Ti6In2O (Fm-3m, #225) by DFT-HSE06 -> calculated minimum vertical gap between the valence and conduction bands 0.35 eV, calculated SOC-corrected band gap 0.32 eV
pyrite-type MgTe2 by DFT-HSE06 -> calculated minimum vertical gap between the valence and conduction bands 1.91 eV, calculated SOC-corrected band gap 1.81 eV, ρ 5.28 g/cc, decomposition energy (negative if stable) -21 meV/atom